r2SCAN+rVV10 gives orthorhombic Tl₂CdSe₂ (space group Ibam) a calculated band gap of 1.1 eV. r2SCAN meta-GGA gives Na3Si5B3O16 (space group P63) a calculated band gap of 6.1 eV. r2SCAN meta-GGA predicts that hexagonal RbCoBr₃ (space group P6₃/mmc) has a calculated band gap of 1.5 eV. GGA-PBE predicts that witherite (BaCO₃) (space group Pnma) has a calculated band gap of 4.5 eV.